First-principles data

| crystal | system | theory | remark | electron affinity [eV] |
|---|---|---|---|---|
| LiInCl4 | 2D slab | PBEsol | - | 4.65 |
| CaCl2 | 2D slab, in-plane uniaxial ε = +1.5%, ⊥ shortest lattice translation | HSE06@PBE | - | 1.57 |
| BiSbS3 | sheet | SCAN | doubtful | 5.21 |
| TlGaSe2 | 2D slab | PBE | doubtful | 4.31 |
| ordered SnS1.5Se0.5 | 2D slab | LDA | doubtful: the cells may differ in a second way, such as a distortion that only some of them made, so their differences needn't come from the stated change | 5.74 |
| VReS4 | sheet | PW91 | - | 4.55 |
| ScSbSeTe2 | 2D slab, +1% in-plane biaxial strain | HSE06 | doubtful | 4.15 |
| HfS2 | 2D slab | PBEsol | - | 5.18 |